[PBEsol on HSE06 geometries] wurtzite AlN in P63mc, Hf on Al's site next to a vacancy of Al, charge -1, spin 1/2, about C1 symmetry, nucleus: Al with 4 N at 1.87 to 1.90 Å, 1.87 Å from the atom with the most spin (remark: the isotropic part lacks core polarization): isotropic ²⁷Al hyperfine coupling a = -22.0 MHz, axial ²⁷Al hyperfine coupling b (A∥ = a + 2b) = 0.77 MHz
[r2SCAN on HSE06 geometries] corundum (Al2O3), Ta in an interstitial position, charge +2, spin 1/2, about Ci symmetry, nucleus: Al with 6 O at 1.77 to 2.22 Å, 2.33 Å from the atom with the most spin, mean of 2 alike (remark: this charge is never the stable one; the isotropic part lacks core polarization): isotropic ²⁷Al hyperfine coupling a = -27.1 MHz, axial ²⁷Al hyperfine coupling b (A∥ = a + 2b) = -0.75 MHz